Simulation summary

Crystal, Space group, System, Functional, Lowest direct r2SCAN+G0W0 bandgap [eV], "Energy difference between the lowest direct and fundamental quasiparticle gaps (G₀W₀, r²SCAN starting point) [eV]", expt.
GeSi, P3112, start: r²SCAN, G0W0@r²SCAN, 2.41, 0.44, -
BaNbO2N, No. 144, start: r²SCAN, G0W0@r²SCAN, 3.31, 0.21, -
AuSi2P3, No. 36, start: r²SCAN, G0W0@r²SCAN, 1.73, 0.29, -
Zn2SiO4, No. 122, -, G0W0@r²SCAN, 5.78, 0.10, "Zn2SiO4 (willemite, R-3): band gap 5.4 eV"